monoclinic Cs2CaCd2S4(010) surface [C2/m, #12], 8.4 Å thin film | GGA-PBEsol | ionization energy: 4.15 eV
rhombohedral TiSn2S6 [R-3, #148], sheet, 2-layer slab | DFT-LDA (remark: doubtful: the cells may differ in a second way, such as a distortion that only some of them made, so their differences needn't come from the stated change) | ionization energy: 6.82 eV
full-Heusler Sr2AuBi(110) surface, 13.9 Å thin film | HSE12s | ionization energy: 3.19 eV
trigonal BaZn2Sb2(10-11) surface [P-3m1, #164], 10.5 Å thin film | DFT-LDA | ionization energy: 3.86 eV
CdZn4S2Se3 [Imm2], (100) surface, 7.9 Å film | optPBE-vdW | ionization energy: 5.96 eV
tetragonal Zn2GeTe4(101) surface [I-42m, #121], 5.3 Å thin film | r²SCAN | ionization energy: 5.50 eV
rhombohedral CsPbAs(010) surface [R3m, #160], 15.3 Å thin film | r²SCAN | ionization energy: 2.93 eV
orthorhombic SiC(010) surface [Amm2, #38], 12.6 Å thin film | r²SCAN | ionization energy: 4.34 eV; vs experiment: SiC (cubic, F-43m): ionisation energy = 7 eV (photoemission threshold)